crystal & symmetry & case & theory & remark & result \\
\hline
lead iron niobium oxide (Pb2FeNbO6) & No. 25 & spins ferromagnetic & RPBE & doubtful: it includes the strain energy of another functional's geometry & heat of formation -1.52 eV atom⁻¹ \\
ScSbSe2Te & No. 160 & -0.8% biaxial strain in the (0001) plane & PBE+D3(BJ) & - & cell parameter a 3.946 Å; lattice constant c 57.98 Å; crystallographic density D_x 5.763 g/cm³; average nearest-neighbour interatomic distance 2.810 Å; shortest Se–neighbor distance in the first coordination shell 2.635 Å; first-shell Se bond distance (max.) 2.968 Å \\